Computed values

When strontium hafnate [R3m] is calculated with SevenNet-l3i5 (machine-learned potential) (remark: without LO-TO splitting), the ω_max(Γ) is 559 cm-1. We ran DFT (PBE) on antifluorite Mg2Ge [Fm-3m] (remark: without LO-TO splitting) and found that its ω_max(Γ) is 249 cm-1. When NiSnV2O8 [C2/m] is calculated with PET-OMat-S (machine-learned potential) (remark: without LO-TO splitting), the ω_max(Γ) is 948 cm-1. When L12 NbRu3 [Pm-3m] (at p = 10 GPa) is calculated with optB88-vdW (remark: without LO-TO splitting), the ω_max(Γ) is 218 cm-1. When TiSiO4 [Cmmm] (+2% biaxial strain in the (001) plane) is calculated with rigid-ion Morse (force field) (remark: without LO-TO splitting), the ω_max(Γ) is 923 cm-1. We ran PET-MAD-S 1.6 (machine-learned potential) on GeSnSeTe [P4/mmm] (remark: without LO-TO splitting) and found that its ω_max(Γ) is 106 cm-1. We ran PET-OMat-S (machine-learned potential) on RuNiCuAl3 [Amm2] (remark: without LO-TO splitting) and found that its ω_max(Γ) is 365 cm-1. When Sc2ZnSiO6 [P2_1/c] is calculated with rigid-ion Morse (force field) (remark: without LO-TO splitting), the ω_max(Γ) is 853 cm-1. When TiTa [Cmmm] (biaxially strained by +2% in the (001) plane) is calculated with DFT (PBEsol) (remark: without LO-TO splitting), the ω_max(Γ) is 182 cm-1. When In2CS [P3m1] is calculated with DFT (PBE) (remark: without LO-TO splitting), the ω_max(Γ) is 513 cm-1. When In3BN4 [Pm] is calculated with PET-OMAD-S (machine-learned potential) (remark: without LO-TO splitting), the ω_max(Γ) is 994 cm-1. When Pb3HfTi2Se9 [Cmmm] is calculated with SevenNet-l3i5 (machine-learned potential) (remark: without LO-TO splitting), the ω_max(Γ) is 280 cm-1. We ran RPBE on B2NP [R3m] (remark: without LO-TO splitting) and found that its ω_max(Γ) is 964 cm-1. When C3Si [P3m1] (strained +1.2% in shear between [0001] and [1-100]) is calculated with DFT (PBEsol) (remark: without LO-TO splitting), the ω_max(Γ) is 1104 cm-1. We ran r2SCAN meta-GGA on In2AlAsSb2 [P3m1] (+1% biaxial strain in the (0001) plane) (remark: without LO-TO splitting) and found that its ω_max(Γ) is 316 cm-1. When La2ScAlO6 [Fm-3m] is calculated with MACE-MPA-0 (machine-learned potential) (remark: without LO-TO splitting), the ω_max(Γ) is 768 cm-1.